Simulation summary

Ti4MoGe3 (I4/mcm) / r²SCAN / elastic shear modulus 83 GPa / Young's modulus E 212 GPa
Mo5O14F2 (Cm) / r2SCAN+rVV10 / elastic shear modulus 46 GPa / Young's modulus E 110 GPa